Computed values

compound & symmetry & theory & result \\
\hline
Pd-Ga-Bi compound Pd$_5$GaBi & No. 123 & r2SCAN meta-GGA & Bi quadrupolar coupling magnitude 274 MHz; maximum bismuth nuclear quadrupole resonance (NQR) frequency 45.6 MHz \\
Sr-Mg-Cd compound SrMg$_2$Cd$_4$ & No. 139 & r2SCAN meta-GGA & Mg quadrupolar coupling magnitude 1.59 MHz; maximum magnesium nuclear quadrupole resonance (NQR) frequency 0.478 MHz; EFG V$_{zz}$ (Cd) -2.64 ×10²¹ V/m²; η$_Q$(Cd) 0.75 \\
Zr$_2$Ni$_2$Rh$_4$B (zirconium nickel rhodium boride) & No. 139 & r2SCAN meta-GGA & B quadrupolar coupling magnitude 0.209 MHz; maximum boron nuclear quadrupole resonance (NQR) frequency 0.104 MHz \\
ScMnC$_2$ (scandium manganese carbide) & No. 194 & r2SCAN meta-GGA & Mn quadrupolar coupling magnitude 6.48 MHz; maximum manganese nuclear quadrupole resonance (NQR) frequency 1.87 MHz; EFG V$_{zz}$ (C) -0.43 ×10²¹ V/m²; η$_Q$(C) 0.09 \\
CaMg$_{14}$Sb (calcium magnesium antimonide) & No. 38 & r2SCAN meta-GGA & Sb quadrupolar coupling magnitude 232 MHz; maximum antimony nuclear quadrupole resonance (NQR) frequency 63.3 MHz \\
MgN$_2$I$_2$ & No. 12 & r2SCAN+rVV10 & N quadrupolar coupling magnitude 5.68 MHz; maximum nitrogen nuclear quadrupole resonance (NQR) frequency 4.26 MHz; EFG V$_{zz}$ (I) -4.39 ×10²¹ V/m²; η$_Q$(I) 0.04; I quadrupolar coupling magnitude 73.0 MHz; maximum iodine nuclear quadrupole resonance (NQR) frequency 21.9 MHz \\
ZrCu4ZnAl2 & R-3m & r2SCAN meta-GGA & Zn quadrupolar coupling magnitude 2.36 MHz; maximum zinc nuclear quadrupole resonance (NQR) frequency 0.708 MHz; EFG V$_{zz}$ (Al) 1.53 ×10²¹ V/m²; η$_Q$(Al) 0.00; Al quadrupolar coupling magnitude 5.43 MHz; maximum aluminum nuclear quadrupole resonance (NQR) frequency 1.63 MHz \\
YSn2Ge & P4/mmm & r2SCAN meta-GGA & Ge quadrupolar coupling magnitude 64.4 MHz; maximum germanium nuclear quadrupole resonance (NQR) frequency 10.7 MHz \\